Calculated properties

With HSE, we obtain for ScCuTe2 (P21/m) a formation enthalpy of -1.00 eV/atom. With GGA-PBEsol, we obtain for TcIr4PtBe4 (P4/mmm) a formation enthalpy of -0.56 eV/atom. Calculations on Pt4Al5Si3 (I-42m) with r²SCAN yield a formation enthalpy of -0.84 eV/atom. In experiments on PbF4 (I4/mmm), the formation enthalpy is -222.3 kcal/mol (single crystal, 298 K). With r2SCAN+rVV10, we obtain for PbF4 (I41/amd) a formation enthalpy of -2.11 eV/atom. Calculations on CNCl (Pmmn) with rev-vdW-DF2 yield a formation enthalpy of 0.31 eV/atom. With GGA-PBE, we obtain for CdBi2S4 (Fd-3m) a formation enthalpy of -0.43 eV/atom. Calculations on CdKGeAs2 (P-1) with r2SCAN+rVV10 yield a formation enthalpy of -0.39 eV/atom. With r2SCAN+rVV10, we obtain for Sr2Ni5Si3 (R-3m) a formation enthalpy of -0.53 eV/atom. Calculations on NbAlSr2O6 (Fm-3m) with r2SCAN+rVV10 yield a formation enthalpy of -3.37 eV/atom. Calculations on Rb3NaF4 (R-3m) with r²SCAN yield a formation enthalpy of -2.83 eV/atom. Calculations on Y4Ni2RuI2 (P-3m1) with r2SCAN+rVV10 yield a formation enthalpy of -0.70 eV/atom. Calculations on Cu4Ru4Ti7 (I4/mmm) with r²SCAN yield a formation enthalpy of -0.51 eV/atom. With HSE, we obtain for Pb2HfTiO6 (I4mm) a formation enthalpy of -2.45 eV/atom. With HSE, we obtain for CsSbO5H4 (I222) a formation enthalpy of -1.30 eV/atom. With vdW-DF-cx, we obtain for Nb3Te2 (I4/mmm) a formation enthalpy of -0.35 eV/atom. Calculations on RhCaH3 (Cmcm) with r²SCAN yield a formation enthalpy of -0.50 eV/atom.